Calculated properties

crystal  space group  system  method  result
Cs2Ga2O7Sb2  P-3m1, #164  -  r²SCAN  average Bader volume per Cs atom 33.9 Å3; average Bader volume per Ga atom 9.2 Å3; average Bader volume per Sb atom 27.8 Å3; average Bader volume per O atom 17.3 Å3
FeSi2Zr2  Immm, #71  -  r²SCAN  formation energy -0.79 eV per atom
CoGaLa4  C2/c, #15  -  r²SCAN  Ga NQCC (absolute value) 20.9 MHz; frequency of the uppermost Ga NQR line 10.7 MHz
Na4Pu3S8Zr  R-3m, #166  -  r²SCAN  Pu 6d projected DOS at the Fermi level (states/eV per Pu atom) 0.29; Pu 5f projected DOS at the Fermi level (states/eV per Pu atom) 1.88; Zr 4d projected DOS at the Fermi level (states/eV per Zr atom) 0.96; S 3p projected DOS at the Fermi level (states/eV per S atom) 0.049
C2SbSc4Te  P-6m2, #187  recoil-free γ-ray resonance absorption by antimony-121  r²SCAN  Sb IS vs. InSb -0.46 mm/s; Sb quadrupole coupling constant 14.63 mm/s; main component V_zz of the EFG tensor at Sb -33.4 ×10²¹ V/m²; η of the EFG at Sb 0.00
GdMoC2  Pnma  -  r²SCAN  K_0 198 GPa
Co2CuY6  Immm, #71  -  r²SCAN  largest sphere-integrated spin magnetic moment 1.09 Bohr magnetons
Cs3F7Y  Cm, #8  -  r²SCAN  splitting between the highest spin-up and highest spin-down valence states 0.02 eV